The point defect Br_S in ordered PbS0.25Se0.5Te0.25 in Pmmm, #47 (1 out of 4) was studied in DFT (r2SCAN), where its a-axis lattice constant equals 4.429 angstrom, its b lattice parameter equals 6.282 angstrom, its lattice constant c equals 8.794 angstrom, its average distance from the dopant site to its 6 nearest neighbors equals 3.230 angstrom and its relative change in mean atomic volume equals 1.506 %.
Within DFT (PBE), the point defect Sn_In (site 2 of 2) in ordered In0.4Ga0.4Al0.2Sb in Cm, #8 (1 out of 6) is found to have an a-axis lattice constant of 15.05 angstrom, a b lattice parameter of 4.522 angstrom, a lattice constant c of 11.08 angstrom, an average distance from the dopant site to its 4 nearest neighbors of 2.901 angstrom and a relative change in mean atomic volume of 0.912 %.
The point defect C_N in wurtzite AlN in P6_3mc, #186 (1 out of 18) was studied in DFT (PBE), where its a-axis lattice constant equals 3.148 angstrom, its lattice constant c equals 5.002 angstrom, its average distance from the dopant site to its 4 nearest neighbors equals 1.966 angstrom and its relative change in mean atomic volume equals 0.989 %.
The point defect Zn_In (next to 1 In and 3 Se) in ordered InSe0.5S0.5 in P-6m2, #187 (1 out of 16) was studied in PBE+D3(BJ), where its a-axis lattice constant equals 3.952 angstrom, its lattice constant c equals 16.18 angstrom, its average distance from the dopant site to its 4 nearest neighbors equals 2.502 angstrom and its relative change in mean atomic volume equals -1.579 %.
The point defect Al_Si in O2 Si1 in R32, #155 (1 out of 9) was studied in DFT (PBE), where its a-axis lattice constant equals 8.151 angstrom, its lattice constant c equals 7.938 angstrom, its average distance from the dopant site to its 4 nearest neighbors equals 1.753 angstrom and its relative change in mean atomic volume equals 2.507 %.
Within DFT (LDA), the point defect P_C in C2 Mo3 N2 Ti1 in P-3m1, #164 (P doping level: 25%) is found to have an a-axis lattice constant of 2.877 angstrom, a lattice constant c of 11.37 angstrom, an average distance from the dopant site to its 6 nearest neighbors of 2.417 angstrom and a relative change in mean atomic volume of 4.489 %.
The point defect Hf_Zr in ordered Zr0.5Ti0.5Si2 in F222, #22 (Hf doping level: 25%) was studied in DFT (PBE), where its a-axis lattice constant equals 4.958 angstrom, its b lattice parameter equals 8.495 angstrom, its lattice constant c equals 8.795 angstrom, its average distance from the dopant site to its 10 nearest neighbors equals 2.761 angstrom and its relative change in mean atomic volume equals -0.428 %.
The point defect Zn_Al (site 1 of 3) in ordered In0.5Al0.5P0.5As0.5 in P3m1, #156 (1 out of 9) was studied in DFT (r2SCAN), where its a-axis lattice constant equals 4.068 angstrom, its lattice constant c equals 20.25 angstrom, its average distance from the dopant site to its 4 nearest neighbors equals 2.461 angstrom and its relative change in mean atomic volume equals -0.302 %.
Within PBE+D3(BJ), Al substituting for Ir in IrTe2 in C2/m (under +0.75% of biaxial strain in the (11-20) plane, 12.5% Al) is found to have an a-axis lattice constant of 6.874 angstrom, a b lattice parameter of 3.957 angstrom, a lattice constant c of 5.330 angstrom, an average distance from the dopant site to its 6 nearest neighbors of 2.780 angstrom and a relative change in mean atomic volume of 1.124 %.
The point defect N_O (next to 2 Ru and 1 W) in O4 Ru1 W1 in P-42_1m, #113 (1 out of 16) was studied in DFT (PBEsol), where its a-axis lattice constant equals 4.754 angstrom, its lattice constant c equals 5.683 angstrom, its average distance from the dopant site to its 3 nearest neighbors equals 1.901 angstrom and its relative change in mean atomic volume equals 0.049 %.
Within DFT (PBEsol), a slab cut parallel to the (001) plane of Fe (roughly 13 angstroms thick) is found to have an a-axis lattice constant of 2.794 angstrom, a mean NN distance of 2.416 angstrom and a vertical distance between the top and bottom atoms of 11.24 angstrom.
Mo1 Nb1 S2 Se2 in P-6m2, #187 was studied in PBE+D3(BJ), where its a-axis lattice constant equals 3.290 angstrom and its lattice constant c equals 12.20 angstrom.